DFT results

r2SCAN meta-GGA gives tetragonal Ga2 Mo1 Zr2 (space group P4/mbm, tetragonal) a states at the Fermi level of 0.57 per eV per atom. r2SCAN meta-GGA predicts that triclinic In3 Mg5 Zn3 (space group P1, triclinic) has a states at the Fermi level of 0.34 per eV per atom. r2SCAN meta-GGA gives SrCaPd5Ge2 (space group P4/mmm) a states at the Fermi level of 0.45 per eV per atom. r2SCAN meta-GGA gives orthorhombic Al1 La3 Si2 (space group Pnma, orthorhombic) a states at the Fermi level of 0.57 per eV per atom. r2SCAN meta-GGA gives monoclinic Ni1 Pd1 Si2 (space group P2_1/m, monoclinic) a states at the Fermi level of 0.32 per eV per atom. r2SCAN meta-GGA gives Fe5CoPt2 (space group I4/mmm) a states at the Fermi level of 0.59 per eV per atom. r2SCAN meta-GGA gives Hf4Cr2In5 (space group P2/m) a states at the Fermi level of 0.35 per eV per atom. r2SCAN meta-GGA gives monoclinic Ba1 La1 Pd2 (space group P2_1/m, monoclinic) a states at the Fermi level of 0.63 per eV per atom. r2SCAN meta-GGA predicts that W3IrB3 (space group Cmcm) has a states at the Fermi level of 0.47 per eV per atom. r2SCAN+rVV10 gives monoclinic Au2 Bi1 Ca1 Sb1 (space group P2_1/m, monoclinic) a states at the Fermi level of 0.17 per eV per atom. r2SCAN meta-GGA gives trigonal Cu4 Na1 S4 (space group P-3m1, trigonal) a states at the Fermi level of 0.24 per eV per atom. r2SCAN meta-GGA predicts that monoclinic Fe12 Mg2 P7 (space group Pm, monoclinic) has a states at the Fermi level of 0.40 per eV per atom. r2SCAN meta-GGA gives trigonal Ac1 O6 Rh1 Sn1 (space group P-31c, trigonal) a states at the Fermi level of 0.19 per eV per atom. r2SCAN meta-GGA gives Chevrel-phase LaMo6Se8 a states at the Fermi level of 0.51 per eV per atom. r2SCAN meta-GGA gives monoclinic Al2 Mn1 Pd8 (space group C2/m, monoclinic) a states at the Fermi level of 0.38 per eV per atom. r2SCAN meta-GGA predicts that orthorhombic Au1 Cu3 (space group Pmmn, orthorhombic) has a states at the Fermi level of 0.29 per eV per atom. r2SCAN meta-GGA predicts that tetragonal Cu1 Mg3 Y1 (space group I4mm, tetragonal) has a states at the Fermi level of 0.61 per eV per atom. r2SCAN meta-GGA predicts that tetragonal Cu1 Hf1 Y1 (space group I4/mmm, tetragonal) has a states at the Fermi level of 0.38 per eV per atom. r2SCAN+rVV10 predicts that InGeTe3 (space group P21/m) has a states at the Fermi level of 0.30 per eV per atom. r2SCAN meta-GGA gives orthorhombic Nb1 Rh2 (space group Cmmm, orthorhombic) a states at the Fermi level of 0.57 per eV per atom. r2SCAN meta-GGA predicts that Ag3AuZn (space group C2/m) has a states at the Fermi level of 0.25 per eV per atom. r2SCAN meta-GGA predicts that cubic Co1 Fe2 Sn1 (space group F-43m, cubic) has a states at the Fermi level of 0.91 per eV per atom. r2SCAN meta-GGA gives orthorhombic In2 Ni1 Y5 (space group Pbam, orthorhombic) a states at the Fermi level of 0.75 per eV per atom. r2SCAN meta-GGA gives tetragonal Ca1 Mg1 Sn6 (space group P4/mmm, tetragonal) a states at the Fermi level of 0.35 per eV per atom.